Calculated properties

r2SCAN predicts that an iron dopant on a ruthenium site in strontium cobalt ruthenium oxide (Sr$_3$CoRuO$_6$) in No. 167 (1 in every 4 substituted) has a lattice constant a of 9.610 Å, a lattice constant c of 10.90 Å, a mean distance from the doped site to its 6 nearest neighbours of 1.921 Å and a change in volume per atom of -1.209 %. PBEsol+D3 predicts that an arsenic dopant on a sulfur site (site 2 of 3) in Mg$_6$S$_5$Se in No. 12 (1 in every 20 substituted) has a net spin moment of the cell of 1 μB and a largest spin moment on one atom of 0.449 μB.